Q: What does r2SCAN meta-GGA give for Sr2LaAu (P4mm, #99)?
A: The volume is 39.2 Å³ per atom.

Q: What does r2SCAN+rVV10 give for Li2Ba3Cd2As4 (P-3m1, #164)?
A: The electrons per atom (filled shells, As 4p) is 4.9 and the band centre from the valence band top (filled shells, As 4p) is -1.51 eV.

Task: estimate the r2SCAN meta-GGA result for IrAuZn (P4/nmm, #129).
Answer: states at the Fermi level per eV per atom of its element (Ir 5d) 1.38, states at the Fermi level per eV per atom of its element (Au 5d) 0.055 and states at the Fermi level per eV per atom of its element (Zn 3d) 0.016

Task: estimate the r2SCAN+U result for Na3V(AsO4)(CO3) (P21/m).
Answer: field gradient Vzz (V) 2.13 ×10²¹ V/m², field gradient's asymmetry (V) 0.64, quadrupole coupling size (V) 2.67 MHz, highest NQR line (V) 0.548 MHz, field gradient Vzz (C) 2.95 ×10²¹ V/m² and field gradient's asymmetry (C) 0.09

Q: What does HSE06 hybrid DFT give for NiC2N4H2 (Pnnm, #58)?
A: The calculated least direct gap is 4.40 eV.

Task: estimate the r2SCAN meta-GGA result for TiAgSn (P63/mmc).
Answer: magnetic moment 0.00 μB per atom

Task: estimate the HSE06 hybrid DFT result for Ba11P10 (Immm, #71).
Answer: calculated band gap 1.21 eV

Q: What does r2SCAN meta-GGA give for Hf2Pd9Sb (P4/mmm)?
A: The unscreened plasma energy of free electrons is 2.55 eV, the least unscreened plasma energy over polarisations is 1.64 eV, the sunlight absorbed by an opaque piece is 44 %, the daylight through a 10 nm film is 12 %, the width of hyperbolic range is 0.00 eV and the mean interband ε2 from 800 to 2500 nm is 27.

Task: estimate the r2SCAN meta-GGA result for Mo4CrSi3 (I4/mcm, #140).
Answer: nearest neighbours (Cr–Cr) 2.40 Å, nearest neighbours (Si–Si) 2.40 Å, nearest neighbours (Cr–Si) 2.50 Å and nearest neighbours (Mo–Si) 2.55 Å

Task: estimate the r2SCAN meta-GGA result for Sr2Cu2Zn15 (R-3m).
Answer: formation energy -0.17 eV per atom

Task: estimate the r2SCAN meta-GGA result for YMg2Cu2 (P2_1/m, #11).
Answer: nearest neighbours (Mg–Cu) 2.56 Å and nearest neighbours (Y–Cu) 2.79 Å

Q: What does r2SCAN+U+rVV10 give for MoHC2O3Cl6 (P-1)?
A: The field gradient Vzz (Mo) is 3.65 ×10²¹ V/m², the field gradient's asymmetry (Mo) is 0.63, the quadrupole coupling size (Mo) is 1.94 MHz, the highest NQR line (Mo) is 0.546 MHz, the field gradient Vzz (H) is 3.22 ×10²¹ V/m² and the field gradient's asymmetry (H) is 0.12.

Task: estimate the r2SCAN+rVV10 result for C6H8N2O (P2_1/c, #14).
Answer: electron mass (along b) 1.4 m_e and electron mass (at 3° from a) 21 m_e

Task: estimate the r2SCAN meta-GGA result for PaPt6In (P4/mmm, #123).
Answer: formation energy -0.81 eV per atom

Q: What does r2SCAN meta-GGA give for Zr5CuAl2 (Pbam, #55)?
A: The colour CIELAB (L*) is 78, the colour CIELAB (a*) is 0.00, the colour CIELAB (b*) is 2 and the colour CIELAB (C*) is 2.

Q: What does r2SCAN+rVV10 give for Ba2NiIrSi2 (P-4m2, #115)?
A: The nearest neighbours (Ir–Si) is 2.34 Å, the nearest neighbours (Ni–Si) is 2.34 Å and the nearest neighbours (Ba–Si) is 3.31 Å.